Calculated properties

Task: estimate the r2SCAN result for ordered PtCd<sub>0.5</sub>Zn<sub>0.5</sub>(110) surface (#123) (thickness t = 4.1 Å).
Answer: mean distance to the nearest neighbour 2.699 Å, distance between the film's outermost nuclei 2.429 Å and shortest distance between two atoms 2.632 Å

Task: estimate the LDA result for Li<sub>4</sub>Mg(100) surface (#12) (thickness t = 13.7 Å).
Answer: work function 2.93 eV

Task: estimate the PW91 result for the (110) surface of YScN2 (P4/mmm) (7.0 Å film) (remark: doubtful: the gap is so narrow that the bands may be crossed or inverted).
Answer: calculated smallest direct gap 0.137 eV

Task: estimate the r2SCAN result for WPt(001) surface (#51) (thickness t = 10.0 Å) (remark: doubtful: it includes the strain energy of another functional's geometry).
Answer: surface energy 2.39 J/m2

Task: estimate the PET-OMAD-S (machine-learned potential) result for the (100) surface of InGa2Al2As5 (I-4m2) (6.1 Å film).
Answer: surface energy 0.68 J/m2

Task: estimate the PBE result for a neutral molybdenum vacancy defect in ordered W<sub>0.5</sub>Mo<sub>0.5</sub>Ge<sub>0.5</sub>Si<sub>1.5</sub> (#99) (supercell size: 24 atoms).
Answer: mean outward shift of the defect site's first shell of neighbours -0.035 Å and largest shift of a host atom 0.083 Å

Q: What does r2SCAN+SOC give for tellurium substituting for selenium (next to 4 Mg and 2 Zn) in ordered Mg<sub>0.5</sub>Zn<sub>0.5</sub>Se (#123) (substituted fraction x = 1/16)?
A: The density of states within about 0.4 eV of the Fermi level is 0.082 states/eV per atom.

Task: estimate the r2SCAN+rVV10 result for bismuth substituting for tin (next to 3 Se and 3 Te) in ordered SnSSe<sub>0.5</sub>Te<sub>0.5</sub> (#156) ((0001) biaxial strain ε<sub>∥</sub> = -0.75% (ordered-cell indexing), 25% Bi).
Answer: density of states within about 0.4 eV of the Fermi level 0.269 states/eV per atom